{"compound": "C₆H₈B₂O₄", "space_group": "P-1, triclinic", "system": "ε_biax = -1.2% in the (010) plane", "method": "rVV10", "strain energy [meV per atom]": 0.284, "half-trace of the in-plane stress tensor (compression negative) [GPa]": -0.456}
{"compound": "potassium iron oxide (K₆Fe₂O₅)", "space_group": "Cm, monoclinic", "system": "uniaxial strain ∥ [001]: +0.8%", "method": "SevenNet-l3i5 (machine-learned potential)", "strain energy [meV per atom]": 0.119, "stress along the uniaxial loading direction (positive for tension) [GPa]": 0.218}
{"compound": "tetragonal WO3", "space_group": "P4/ncc", "system": "+2.4% uniaxial strain along [100]", "method": "DFT-PBEsol", "strain energy [meV per atom]": 5.331, "stress along the uniaxial loading direction (positive for tension) [GPa]": 5.312}
{"compound": "wurtzite-stannite ZnCu₂GeS₄", "system": "uniaxial strain ∥ [010]: -1.6%", "method": "MACE-MPA-0+D3(BJ) (machine-learned potential)", "strain energy [meV per atom]": 1.206, "stress along the uniaxial loading direction (positive for tension) [GPa]": -1.306}
{"compound": "SrHg₂Ga₂ intermetallic", "space_group": "P4/nmm, tetragonal", "system": "ε_biax = +2% in the (110) plane", "method": "DFT-PBEsol", "strain energy [meV per atom]": 5.508, "half-trace of the in-plane stress tensor (compression negative) [GPa]": 1.849}
{"compound": "palladium silicide (Pd₃Si₄)", "space_group": "C2/m, monoclinic", "system": "ε_biax = +1% in the (001) plane", "method": "DFT (r2SCAN)", "remark": "doubtful", "strain energy [meV per atom]": 1.462}
{"compound": "Sb₄Te₃", "space_group": "R-3m, rhombohedral", "system": "uniaxial strain ∥ [11-20]: -4.5%", "method": "DFT-PBEsol", "remark": "doubtful: it relaxed to a cell whose proportions differ from the given one's by over 8%", "strain energy [meV per atom]": 10.03, "stress along the uniaxial loading direction (positive for tension) [GPa]": -2.282}
{"compound": "ordered Hf₀.₆Ti₀.₄SSe", "space_group": "Cm, monoclinic", "system": "ε_biax = -3% in the (010) plane", "method": "BEEF-vdW", "strain energy [meV per atom]": 10.12, "half-trace of the in-plane stress tensor (compression negative) [GPa]": -2.200}
{"compound": "In₇Pb₅ intermetallic", "space_group": "Pmm2, orthorhombic", "system": "ε_biax = +1.5% in the (001) plane", "method": "DFT (r2SCAN)", "remark": "doubtful", "strain energy [meV per atom]": 1.693}
{"compound": "CdLi₂SiTe₄", "space_group": "I-42m, tetragonal", "system": "uniaxial strain ∥ [001]: -2.25%", "method": "PET-OMat-S (machine-learned potential)", "strain energy [meV per atom]": 1.324, "stress along the uniaxial loading direction (positive for tension) [GPa]": -0.588}
{"compound": "ordered Ta₀.₃Nb₀.₇", "space_group": "C2/m, monoclinic", "system": "ε_biax = +1% in the (010) plane", "method": "PET-MAD-S 1.6 (machine-learned potential)", "strain energy [meV per atom]": 1.016, "half-trace of the in-plane stress tensor (compression negative) [GPa]": 0.906}
{"compound": "AlB2-type YSi₂", "system": "uniaxial strain ∥ [0001]: +2%", "method": "hybrid DFT (HSE06)", "remark": "doubtful", "strain energy [meV per atom]": 2.308}
{"compound": "cubic PdSe₂", "system": "under +5.4% shear between [110] and [001]", "method": "r2SCAN+SOC", "strain energy [meV per atom]": 5.195, "shear component of the stress tensor [GPa]": 1.413}
{"compound": "barium hafnium niobium oxide (Ba₂HfNbO₆)", "space_group": "Fm-3m, cubic", "system": "+3% equibiaxial strain in (111), other strain components zero", "method": "DFT (r2SCAN)", "remark": "doubtful", "strain energy [meV per atom]": 29.63}
{"compound": "β-SiC", "system": "ε_biax = -1% in the (111) plane", "method": "MEAM (force field)", "strain energy [meV per atom]": 2.991, "half-trace of the in-plane stress tensor (compression negative) [GPa]": -4.678}
{"compound": "ordered Hf₀.₅Zr₀.₅Si₂C₃", "space_group": "Cm, monoclinic", "system": "ε_biax = +2% in the (001) plane", "method": "SevenNet-l3i5 (machine-learned potential)", "strain energy [meV per atom]": 9.953, "half-trace of the in-plane stress tensor (compression negative) [GPa]": 6.491}
{"compound": "orthorhombic inverse perovskite Ca₃SiO", "space_group": "Pnma, orthorhombic", "system": "uniaxial strain ∥ [100]: -2.25%", "method": "MACE-MPA-0 (machine-learned potential)", "strain energy [meV per atom]": 3.698, "stress along the uniaxial loading direction (positive for tension) [GPa]": -2.448}
{"compound": "CdPb₆STe₆", "space_group": "R3m, rhombohedral", "system": "ε_biax = +0.5% in the (0001) plane", "method": "DFT (r2SCAN)", "strain energy [meV per atom]": 0.312, "half-trace of the in-plane stress tensor (compression negative) [GPa]": 0.329}
{"compound": "Be₂Hf intermetallic", "space_group": "P6/mmm, hexagonal", "system": "uniaxial strain ∥ [11-20]: +2.25%", "method": "PET-MAD-S 1.6 (machine-learned potential)", "strain energy [meV per atom]": 3.553, "stress along the uniaxial loading direction (positive for tension) [GPa]": 3.946}
{"compound": "WMo2Te6", "space_group": "C2/m", "system": "-1.2% biaxial strain in the (001) plane", "method": "r2SCAN+rVV10", "strain energy [meV per atom]": 2.098, "half-trace of the in-plane stress tensor (compression negative) [GPa]": -1.119}
{"compound": "tin sulfide (SnS₂)", "system": "free-standing 2D crystal, in-plane strain: +3%, biaxial", "method": "PBEsol+D3(BJ)", "strain energy [meV per atom]": 18.50, "avg. in-plane σ2D (tension > 0) [N/m]": 2.485}
{"compound": "TiV₂Si₂C₅", "space_group": "P3m1, trigonal", "system": "ε_biax = +0.5% in the (0001) plane", "method": "mBEEF", "strain energy [meV per atom]": 0.640, "half-trace of the in-plane stress tensor (compression negative) [GPa]": 2.056}
{"compound": "NiIr5", "space_group": "Cmmm", "system": "+2% biaxial strain in the (001) plane", "method": "PET-OMAD-S (machine-learned potential)", "strain energy [meV per atom]": 18.68, "half-trace of the in-plane stress tensor (compression negative) [GPa]": 10.75}
{"compound": "Mg₄RhPd₂Ag intermetallic", "space_group": "R-3m, rhombohedral", "system": "ε_biax = +3% in the (11-20) plane", "method": "SevenNet-0 (machine-learned potential)", "strain energy [meV per atom]": 10.87, "half-trace of the in-plane stress tensor (compression negative) [GPa]": 3.347}
{"compound": "cesium rubidium copper antimonide (Cs₄RbCuSb₂)", "space_group": "R-3m, rhombohedral", "system": "uniaxial strain ∥ [1-100]: -1%", "method": "PET-MAD-S 1.6 (machine-learned potential)", "strain energy [meV per atom]": -0.107, "stress along the uniaxial loading direction (positive for tension) [GPa]": 0.020}
{"compound": "Sb2RuFeO6", "space_group": "Cm", "system": "-4.5% uniaxial strain along [100]", "method": "CHGNet 0.3.0 (machine-learned potential)", "remark": "doubtful: it relaxed to a cell whose proportions differ from the given one's by over 8%", "strain energy [meV per atom]": 5.097, "stress along the uniaxial loading direction (positive for tension) [GPa]": -2.627}
{"compound": "hafnium niobium oxide (Hf₃NbO₈)", "space_group": "Cmmm, orthorhombic", "system": "uniaxial strain ∥ [010]: +4.5%", "method": "PET-MAD-S 1.6 (machine-learned potential)", "strain energy [meV per atom]": 36.18, "stress along the uniaxial loading direction (positive for tension) [GPa]": 23.71}
{"compound": "RbBrCl₂", "space_group": "R-3m, rhombohedral", "system": "+2% equibiaxial strain in (0001), other strain components zero", "method": "DFT-PBEsol", "strain energy [meV per atom]": 0.938, "half-trace of the in-plane stress tensor (compression negative) [GPa]": 0.576}
{"compound": "tetragonal SiS2", "space_group": "I-42d", "system": "+2.4% shear strain between [110] and [001]", "method": "DFT-PBEsol", "strain energy [meV per atom]": 1.255, "shear component of the stress tensor [GPa]": 0.773}
{"compound": "ordered In₀.₂₅Al₀.₇₅As₀.₅P₀.₅", "space_group": "P3m1, trigonal", "system": "uniaxial strain ∥ [11-20]: -0.5%", "method": "PET-OMAD-S (machine-learned potential)", "strain energy [meV per atom]": 0.183, "stress along the uniaxial loading direction (positive for tension) [GPa]": -0.494}
{"compound": "SnSi₄C", "space_group": "P3m1, trigonal", "system": "ε_biax = -2% in the (0001) plane", "method": "r2SCAN+rVV10", "remark": "doubtful", "strain energy [meV per atom]": 6.593}
{"compound": "VNa₂S₂F", "space_group": "C2/m, monoclinic", "system": "under +2.25% shear between [010] and [100]", "method": "MACE-MPA-0 (machine-learned potential)", "strain energy [meV per atom]": 0.760, "shear component of the stress tensor [GPa]": 0.647}